formula, space group, system, theory, remark, result, experiment
CoTeBr, Cm, -, HSE06 hybrid DFT, -, theoretical widest gap near the Fermi level 1.531 eV; theoretical gap between filled and empty levels 1.531 eV, -
BaAs, "P6̄2m, no. 189", -, r2SCAN meta-GGA, -, density 4.849 g/cm³; mean distance to the nearest neighbour 2.931 Å; lattice constant a 8.751 Å; lattice constant c 6.576 Å; mean distance from Ba to its 6 nearest neighbours 3.376 Å, -
Ga3Al5N7As, Cm, "Mg substituting for Ga (site 1 of 3), 1 in 6", DFT (PBEsol), -, density of states within about 0.4 eV of the Fermi level 0.026 states/eV per atom, -
Rb₂CdSbH, "P2₁/m, no. 11", "(010) slab, 9.4 Å film", HSE06 hybrid DFT, -, theoretical smallest direct gap 1.610 eV, -
D0a Cu₃Al, -, "gold at the aluminum position, 1 in 8", r²SCAN+SOC, doubtful: it includes the strain energy of another functional's geometry, substitution energy 0.76 eV, -
TaZn₃, "P6₃/mmc, no. 194", "(0001) slab, 11.1 Å film", DFT-LDA, -, work function 4.55 eV, -
Bi₅SbS₃Te₆, -, "neutral antisite bismuth on the sulfur sublattice (site 2 of 3) in a sheet, 30-atom cell, from the pure elements", PET-OMat-S+D3(BJ) (machine-learned potential), -, formation energy 1.20 eV, -
La₅Sn₃O, "P6₃/mcm, no. 193", "carbon at the oxygen position, 1 in 4", DFT-LDA, -, density of states within about 0.4 eV of the Fermi level 0.724 states/eV per atom, -
CuNi₃Al₆, "Amm2, no. 38", -, OFR2, -, density of states within about 0.4 eV of the Fermi level 0.232 states/eV per atom, -
Al₄NP₂As, "Pmm2, no. 25", "neutral phosphorus monovacancy (site 1 of 2), 32-atom cell", DFT (PBEsol), "doubtful: the moment doesn't fit the electron count, so bands are partly filled on this k-mesh", net spin moment of the cell 0.563 μB; largest spin moment on one atom 0.032 μB, -
Pt₈CuAg₃, "P4̄m2, no. 115", -, HSE06 hybrid DFT, doubtful: it includes the strain energy of another functional's geometry, energy of mixing from Pt2Ag and Pt2Cu in the Fd-3m structure 1.877 meV/atom, -
IrPtSn4, P4/mmm, "(101) surface, 14.8 Å film", DFT (PBEsol), -, work function 4.31 eV, -
Ta₁₀Ge₇, "P3̄1m, no. 162", -, r2SCAN meta-GGA, -, density of states within about 0.4 eV of the Fermi level 0.434 states/eV per atom, -
U₄Ir₄GaSn, "P4/m, no. 83", -, HISS, -, density of states within about 0.4 eV of the Fermi level 0.474 states/eV per atom; spin polarisation near the Fermi level 17.17 %; largest spin moment on one atom 1.873 μB, -
Ga4AlAs5, I-4, -, HSE06 hybrid DFT, -, theoretical band gap 1.59 eV, "Al0.2Ga0.8As (alloy, F-43m): band gap 1.76 eV (film, low temperature, -400 mV bias, photocurrent onset)"
Pd₃S, "Cmcm, no. 63", -, TM, -, density of states within about 0.4 eV of the Fermi level 0.554 states/eV per atom, -
LaRhCuZn, "R3m, no. 160", "neutral antisite rhodium on the lanthanum sublattice, 32-atom cell", HSE06 hybrid DFT, -, density of states within about 0.4 eV of the Fermi level 0.392 states/eV per atom, -
PtGaAl₄, "I4₁/amd, no. 141", -, PET-OMat-S (machine-learned potential), -, lowest optical phonon at the zone centre (negative if imaginary) 100.8 cm⁻¹, -
CdZn₅S₆, "Cm, no. 8", "neutral sulfur monovacancy (site 5 of 6), 24-atom cell, from the pure elements", DFT (PBEsol), -, formation energy 3.22 eV, -
InAl3PAs3, P3m1, "(11-20) surface, 6.1 Å film", N12, -, theoretical smallest direct gap 1.025 eV, -
Ca₂W₂N₅, "C2/m, no. 12", "(001) slab, 22.8 Å film", optB88-vdW, -, density of states within about 0.2 eV of the Fermi level 0.269 states/eV per atom, -
CuZn15, P-6m2, "neutral O interstitial, 48-atom cell, Zn-rich", WC, doubtful: it includes the strain energy of another functional's geometry, formation energy -1.67 eV, -
YHf₂N₃, -, "film, in (112̄0) orientation,, about 10 Å thick (on the ordered crystal's own axes), with Sc for the outermost Y", HSE06 hybrid DFT, -, density of states within about 0.2 eV of the Fermi level 0.375 states/eV per atom, -
CdAt₂, "Fdd2, no. 43", -, HISS+SOC, -, hole mass (harmonic mean over directions) 0.280 m_e, -